First-principles data

1. adsorbate-free Ge(100) with buckled Ge-Ge dimers in a p(2×2) arrangement, C atom (bonded to 2 O and C, and to Ge of the surface) of intact adsorbed CF3COOH, coverage 0.78 × 10¹⁴ cm⁻²: r2SCAN ΔSCF on r2SCAN+rVV10 geometries core-level C 1s binding energy (from the vacuum level of the adsorbate-free surface, calibrated to one measured line) 291.55 eV
2. OH-terminated α-Al2O3(1-102) with terminal and bridging OH densities of 4.1 and 4.1 nm⁻², respectively, C atom (bonded to 3 H and O) of intact adsorbed MeOH, coverage 0.82 × 10¹⁴ cm⁻²: r2SCAN ΔSCF on r2SCAN+rVV10 geometries core-level C 1s binding energy (from the vacuum level of the adsorbate-free surface, calibrated to one measured line) 291.93 eV
3. adsorbate-free Mo(110), C atom (bonded to 3 C and O) of intact adsorbed tBuOH, coverage 0.89 × 10¹⁴ cm⁻²: RPBE ΔSCF on r2SCAN+rVV10 geometries (remark: its lab check passed, but had no case like this) core-level C 1s binding energy (from the Fermi level, calibrated to one measured line) 287.01 eV
4. adsorbate-free Al(111), C atom (in C6H5CoO; bonded to H, 2 C and Co; one of 5 alike) of the adsorbed product of the step CoCp(CO)2 → Co(C5H5)(CO)* + CO*, coverage 0.91 × 10¹⁴ cm⁻²: r2SCAN ΔSCF on r2SCAN+rVV10 geometries (remark: its lab check passed, but had no case like this; the product may have lower forms; a charge-transfer final state, so the main line may lie higher) core-level C 1s binding energy (from the Fermi level, calibrated to one measured line) 284.97 eV
5. (101)-oriented α-cristobalite SiO2 with surface concentrations of 2.4 × 10¹⁴ OSi(CH3)3/cm² and 2.4 × 10¹⁴ OH/cm², surface C atom (bonded to 3 H, and to S of the adsorbate; 1.0 Å below the adsorbate-free surface's top heavy atom) beside reacted SF4 (split into CH3F3S (with CH3 from the slab, with no bond to the surface) and F (on Si)), coverage 0.61 × 10¹⁴ cm⁻²: HSE06 ΔSCF on r2SCAN+rVV10 geometries (remark: its lab check passed, but had no case like this; one of several forms of this termination; other products may be lower) core-level C 1s binding energy (from the vacuum level of the adsorbate-free surface, calibrated to one measured line) 290.53 eV
6. β-Si3N4(0001) slab terminated by 6.0 NH2 and 6.0 NH per square nanometer of surface, C atom (in a molecule with no bond to the surface; bonded to 3 H and C; one of 3 alike) of intact adsorbed (3-aminopropyl)triethoxysilane, coverage 0.67 × 10¹⁴ cm⁻²: PBEsol ΔSCF on r2SCAN+rVV10 geometries (remark: its lab check passed, but had no case like this) core-level C 1s binding energy (from the vacuum level of the adsorbate-free surface, calibrated to one measured line) 289.47 eV
7. Si0.5Ge0.5(100)-(2×1), with one H on each dimer atom, C atom (in C4H9O; bonded to 3 H and C; one of 3 alike) of reacted tBuOH (split into C4H9O (on Si) and H (on Ge)), coverage 0.82 per nm²: HSE06 ΔSCF on r2SCAN+rVV10 geometries (remark: one random arrangement of the alloy; other products may be lower) core-level C 1s binding energy (from the vacuum level of the adsorbate-free surface, calibrated to one measured line) 289.49 eV
8. adsorbate-free Ir(111), C atom (bonded to H and 2 C) of intact adsorbed Ir(acac)3, coverage 0.63 × 10¹⁴ cm⁻²: RPBE ΔSCF on r2SCAN+rVV10 geometries (remark: its lab check passed, but had no case like this; a charge-transfer final state, so the main line may lie higher) core-level C 1s binding energy (from the Fermi level, calibrated to one measured line) 284.28 eV
9. HfO2(-111) (monoclinic, fluorinated, F coverage 18.3 nm⁻²), C atom (bonded to H and 2 C, and to Hf of the surface) of intact adsorbed MgCp2, coverage 0.76 × 10¹⁴ cm⁻²: HSE06 ΔSCF on r2SCAN+rVV10 geometries (remark: its lab check passed, but had no case like this; the surface is metastable, as it has a lower form; partly dissociated, with a bond stretched by over 18%; a bond of the surface opens) core-level C 1s binding energy (from the vacuum level of the adsorbate-free surface, calibrated to one measured line) 291.36 eV
10. bare MgO(100) surface, C atom (in a molecule with no bond to the surface; bonded to H, 2 C and Ru; one of 8 alike) of intact adsorbed Ru(EtCp)2, coverage 0.71 × 10¹⁴ cm⁻²: PBEsol ΔSCF on r2SCAN+rVV10 geometries (remark: its lab check passed, but had no case like this) core-level C 1s binding energy (from the vacuum level of the adsorbate-free surface, calibrated to one measured line) 289.29 eV
11. adsorbate-free Cu(111), C atom (bonded to 3 H and C) of intact adsorbed BuPO3H2, coverage 0.67 × 10¹⁴ cm⁻²: PBEsol ΔSCF on r2SCAN+rVV10 geometries (remark: its lab check passed, but had no case like this) core-level C 1s binding energy (from the Fermi level, calibrated to one measured line) 284.42 eV
12. bare TiN(100) surface, C atom (in C2H5; bonded to 2 H and C, and to Ti of the surface; one of 2 alike) of the adsorbed product of the step ZnEt* → Zn* + Et* (earlier: ZnEt2 dissociates at its bond to Et), coverage 0.86 × 10¹⁴ cm⁻²: r2SCAN ΔSCF on r2SCAN+rVV10 geometries (remark: its lab check passed, but had no case like this; the product may have lower forms) core-level C 1s binding energy (from the Fermi level, calibrated to one measured line) 283.32 eV
13. hydroxylated (0001) slab of hexagonal La2O3 (OH coverage: 10.0 nm⁻²), C atom (in C12H29N3Ta; bonded to N and 3 C) of the adsorbed product of the step O-H* + Ta(NtBu)(NEt2)3 → O-Ta(NtBu)(NEt2)2* + HNEt2, coverage 0.83 × 10¹⁴ cm⁻²: HSE06 ΔSCF on r2SCAN+rVV10 geometries (remark: its lab check passed, but had no case like this; one of several forms of this termination; the surface is metastable, as it has a lower form; the product may have lower forms; a little less sure, as it converged slowly) core-level C 1s binding energy (from the vacuum level of the adsorbate-free surface, calibrated to one measured line) 289.48 eV
14. hydroxylated (111) surface of bixbyite-type In2O3 with a bridging OH coverage of 3.4 nm⁻², C atom (in C2H5O; bonded to 2 H, O and C) of the adsorbed product of the step OH* + EtOH → OEt* + H2O, coverage 0.56 × 10¹⁴ cm⁻²: PBEsol ΔSCF on r2SCAN+rVV10 geometries (remark: the product may have lower forms) core-level C 1s binding energy (from the vacuum level of the adsorbate-free surface, calibrated to one measured line) 290.45 eV
15. adsorbate-free 4H-SiC(11-20) surface, surface C atom (bonded to 3 Si, and to Hf of the adsorbate; level with the adsorbate-free surface's top heavy atom) beside intact adsorbed Hf(NMe2)4, coverage 0.93 × 10¹⁴ cm⁻²: r2SCAN ΔSCF on r2SCAN+rVV10 geometries (remark: its lab check passed, but had no case like this; partly dissociated, with a bond stretched by over 18%) core-level C 1s binding energy (from the vacuum level of the adsorbate-free surface, calibrated to one measured line) 287.91 eV, core-level C 1s binding-energy shift (relative to the substrate's own line) 0.10 eV, initial-state part of the C 1s shift (relative to the substrate's own line) 0.13 eV, final-state (screening) part of the C 1s shift (relative to the substrate's own line) -0.03 eV
16. hydroxyl-covered wurtzite-type ZnO(0001) bearing 5.6 bridge-bonded OH groups per square nanometer, C atom (bonded to 3 H and N; one of 4 alike) of intact adsorbed SiMe2(NMe2)2, coverage 0.92 × 10¹⁴ cm⁻²: r2SCAN ΔSCF on r2SCAN+rVV10 geometries (remark: its lab check passed, but had no case like this; the slab has an unscreened polarization field; the slab's own field lowers the top's lines by roughly 0.2 eV against the substrate's; a bond of the surface opens) core-level C 1s binding energy (from the vacuum level of the adsorbate-free surface, calibrated to one measured line) 288.98 eV
17. hydroxylated rutile SnO2(110) slab, 4.7 terminal OH and 4.7 μ-OH per nm², C atom (in CH4GaO; bonded to 3 H and Ga) of the adsorbed product of the step O-GaMe2* + H2O → O-GaMe(OH)* + CH4 (earlier: GaMe3 binds at O-H and loses Me as CH4), coverage 0.78 × 10¹⁴ cm⁻²: HSE06 ΔSCF on r2SCAN+rVV10 geometries (remark: its lab check passed, but had no case like this; the product may have lower forms) core-level C 1s binding energy (from the vacuum level of the adsorbate-free surface, calibrated to one measured line) 289.38 eV
18. bare W(110), C atom (in CH3; bonded to 3 H, and to 3 W of the surface) of the adsorbed product of the step InMe3 → InMe2* + Me*, coverage 0.88 per nm²: PBEsol ΔSCF on r2SCAN+rVV10 geometries (remark: its lab check passed, but had no case like this; the product may have lower forms) core-level C 1s binding energy (from the Fermi level, calibrated to one measured line) 284.56 eV
19. adsorbate-free Pd(111), C atom (in C6H14NSi; bonded to H, N and 2 C; one of 2 alike) of reacted SiH3(NiPr2) (split into C6H14NSi (on Pd) and 3 × H (on Pd)), coverage 0.95 × 10¹⁴ cm⁻²: r2SCAN ΔSCF on r2SCAN+rVV10 geometries (remark: its lab check passed, but had no case like this; other products may be lower; the hole is probably overscreened in this small cell; a charge-transfer final state, so the main line may lie higher) core-level C 1s binding energy (from the Fermi level, calibrated to one measured line) 285.83 eV
20. F-covered Si(100)-p(2×1) with all dimers doubly occupied (one F per dimer Si), C atom (in C6H15O3Si; bonded to 2 H, O and C; one of 3 alike) of reacted Si(OEt)4 (split into C6H15FO3Si (with F from the slab, with no bond to the surface) and C2H5O (on Si)), coverage 0.85 × 10¹⁴ cm⁻²: PBEsol ΔSCF on r2SCAN+rVV10 geometries (remark: its lab check passed, but had no case like this; other products may be lower) core-level C 1s binding energy (from the vacuum level of the adsorbate-free surface, calibrated to one measured line) 292.00 eV
21. hydroxylated anatase TiO2(001), with 4.7 terminal OH per nm², C atom (in C11H19O2Ti; bonded to 3 H and O) of the adsorbed product of the step O-Ti(C5Me5)(OMe)2* + H2O → O-Ti(C5Me5)(OH)(OMe)* + MeOH (earlier: Ti(C5Me5)(OMe)3 binds at O-H and loses OMe as MeOH), coverage 0.78 per nm²: HSE06 ΔSCF on r2SCAN+rVV10 geometries (remark: its lab check passed, but had no case like this; the real surface's full reconstruction is left out; the product may have lower forms) core-level C 1s binding energy (from the vacuum level of the adsorbate-free surface, calibrated to one measured line) 291.82 eV
22. bare GaAs(110), C atom (bonded to 3 H and N; one of 6 alike) of intact adsorbed SiH(NMe2)3, coverage 0.74 per nm²: r2SCAN ΔSCF on r2SCAN+rVV10 geometries (remark: its lab check passed, but had no case like this) core-level C 1s binding energy (from the vacuum level of the adsorbate-free surface, calibrated to one measured line) 291.19 eV
23. bare Cu2O(111), C atom (bonded to 3 H and C) of intact adsorbed EtOH, coverage 0.81 per nm²: r2SCAN ΔSCF on r2SCAN+rVV10 geometries (remark: its lab check passed, but had no case like this; another termination may be more stable; the surface is metastable, as it has a lower form; includes a rearrangement of the slab) core-level C 1s binding energy (from the vacuum level of the adsorbate-free surface, calibrated to one measured line) 290.36 eV
24. bare, unpassivated NiSi(010) (space group No. 62, Pnma setting, b shortest), C atom (bonded to N and 3 C; one of 2 alike) of intact adsorbed W(NtBu)2(NMe2)2, coverage 0.44 × 10¹⁴ cm⁻²: r2SCAN ΔSCF on r2SCAN+rVV10 geometries (remark: its lab check passed, but had no case like this; the thin slab distorts; the surface is metastable, as it has a lower form; partly dissociated, with a bond stretched by over 18%) core-level C 1s binding energy (from the Fermi level, calibrated to one measured line) 286.15 eV
25. amorphous InGaZnO4 with 6.9 OH per nm², C atom (in C2H7O3Sn; bonded to 3 H and O; one of 2 alike) of the adsorbed product of the step O-Sn(OMe)3* + H2O → O-Sn(OH)(OMe)2* + MeOH (earlier: Sn(OMe)4 monomer binds at O-H and loses OMe as MeOH), coverage 0.86 per nm²: HSE06 ΔSCF on r2SCAN+rVV10 geometries (remark: its lab check passed, but had no case like this; one small patch, and a learned potential made the glass; the surface is metastable, as it has a lower form; the product may have lower forms) core-level C 1s binding energy (from the vacuum level of the adsorbate-free surface, calibrated to one measured line) 291.05 eV
26. Ru(0001) with one fcc-bound H atom per top-layer Ru atom, C atom (in C8H21HfO4; bonded to 2 H, O and C; C-O 1.45 Å, C-C 1.51 Å) of reacted Hf(OEt)4 (turned into C8H21HfO4 (with H from the slab, on Ru)), coverage 0.63 × 10¹⁴ cm⁻²: RPBE ΔSCF on r2SCAN+rVV10 geometries (remark: its lab check passed, but had no case like this; other products may be lower) core-level C 1s binding energy (from the Fermi level, calibrated to one measured line) 286.49 eV
27. GaN(10-10), with one OH on each top Ga and one H on each top N, C atom (in C3H9Si; bonded to 3 H and Si; one of 3 alike) of reacted SiMe3Cl (split into C3H10OSi (with OH from the slab, with no bond to the surface) and Cl (on Ga)), coverage 1.01 per nm²: PBEsol ΔSCF on r2SCAN+rVV10 geometries (remark: its lab check passed, but had no case like this; other products may be lower) core-level C 1s binding energy (from the vacuum level of the adsorbate-free surface, calibrated to one measured line) 288.79 eV
28. bare (010)-oriented β-Ga2O3 surface, C atom (bonded to 2 O and C, and to O of the surface) of intact adsorbed acetic acid, coverage 0.73 × 10¹⁴ cm⁻²: HSE06 ΔSCF on r2SCAN+rVV10 geometries (remark: its lab check passed, but had no case like this; the surface is metastable, as it has a lower form; at best metastable, as a reacted form is lower; a bond of the surface opens) core-level C 1s binding energy (from the vacuum level of the adsorbate-free surface, calibrated to one measured line) 294.88 eV
29. bare RuAl(110) surface, C atom (bonded to H and 2 C, and to Ru of the surface; one of 3 alike) of intact adsorbed CoCp2, coverage 1.00 × 10¹⁴ cm⁻²: PBEsol ΔSCF on r2SCAN+rVV10 geometries (remark: its lab check passed, but had no case like this; partly dissociated, with a bond stretched by over 18%; may be in another magnetic state; at best metastable, as a reacted form is lower) core-level C 1s binding energy (from the Fermi level, calibrated to one measured line) 284.07 eV
30. bare Pt(111), C atom (in C6H18N3Si; bonded to 3 H and N; C-N 1.48 Å; one of 5 alike) of reacted SiH(NMe2)3 (split into C6H18N3Si (on Pt) and H (on Pt)), coverage 0.94 per nm²: r2SCAN ΔSCF on r2SCAN+rVV10 geometries (remark: its lab check passed, but had no case like this; other products may be lower) core-level C 1s binding energy (from the Fermi level, calibrated to one measured line) 285.38 eV